Calculated properties

GGA-PBEsol gives Cs2MgI4 (I4/mmm) a static εr of 8.9.

GGA-PBEsol gives Rb5K3S4 (Pm) a static εr of 9.3.

Experiment gives unstrained Li2O (Fm-3m) a static permittivity of 8.8 (polycrystal, 298 K). r²SCAN predicts that lithium oxide (P42/mnm) (ε_biax = -2.4% in the (110) plane) has a static εr of 7.0.

r2SCAN+D3(BJ)-ATM gives KScO2 (P63/mmc) a static εr of 14.7.